First-principles data

Task: estimate the GGA-PBE result for a (10-10) thin film of ZnSe (roughly 10 angstroms thick).
Answer: calculated energy gap 1.65 eV

Task: estimate the HSE result for a bismuth atom occupying a lead lattice site (Bi<sub>Pb</sub>) (4-fold site) in Pb<sub>3</sub>ZrTi<sub>2</sub>O<sub>9</sub> (Pm) (1 of 6 replaced) (remark: doubtful).
Answer: net spin magnetization integrated over the cell 0.500 μ_B and largest on-site spin moment 0.151 μ_B

Task: estimate the GGA-PBEsol result for a (100)-oriented LiFeP surface (P4/nmm) (film 5.5 angstroms in thickness) (remark: doubtful).
Answer: surface energy 1.87 J/m²

Q: What does GGA-PBE give for a tellurium atom occupying an antimony lattice site (Te<sub>Sb</sub>) (next to 4 In) in InGaSb<sub>2</sub> (R3m) (dopant: Te, 25%) (remark: doubtful)?
A: The near-Fermi-level density of states (DOS, window half-width ≈ 0.4 eV) is 0.330 states/eV per atom.

Q: What does GGA-PBEsol give for Al<sub>2</sub>Ga<sub>2</sub>CO<sub>4</sub> (Cc)?
A: The mean atomic volume is 13.0 Å3/atom.

Q: What does r²SCAN give for Cu substituting for Co in fluorite-type CoSi2 (Fm-3m) (1 in 8)?
A: The ΔE<sub>sub</sub> is 1.20 eV.

Task: estimate the PBE+D2 result for a (001)-oriented rutile-type RuO<sub>2</sub> surface (film 4.6 angstroms in thickness).
Answer: work function φ 4.39 eV
In experiments on RuO2 (P42/mnm), the work function is 4.95 eV (uniformly oxidised above 600 C).

Q: What does GGA-PBE give for neutral antisite strontium on the hafnium sublattice (Sr<sub>Hf</sub>) in BaSrHfTiO<sub>6</sub> (F-43m) (simulation box of 40 atoms) (remark: doubtful: the moment doesn't fit the electron count, so bands are partly filled on this k-mesh)?
A: The net spin magnetization integrated over the cell is 1.241 μ_B and the largest on-site spin moment is 0.124 μ_B.

Task: estimate the SCAN result for neutral antisite aluminum on the antimony sublattice (Al<sub>Sb</sub>) in AlSb (P3m1) (36-atom supercell at +1% (0001) epitaxial strain) (remark: doubtful: the moment doesn't fit the electron count, so bands are partly filled on this k-mesh).
Answer: net spin magnetization integrated over the cell 0.751 μ_B and largest on-site spin moment 0.054 μ_B

Q: What does HSE give for rutile-type CoF<sub>2</sub> (remark: doubtful)?
A: The calculated largest energy gap near the Fermi level is 5.004 eV.

Task: estimate the GGA-PBEsol result for a (001) film of MoPt2 (about 12 Å thick, with Ag for the outermost Pt).
Answer: work function φ 4.74 eV

Q: What does GGA-PBE give for GeSi<sub>2</sub>N<sub>4</sub> (P2<sub>1</sub>/m)?
A: The mean atomic volume is 11.4 Å3/atom.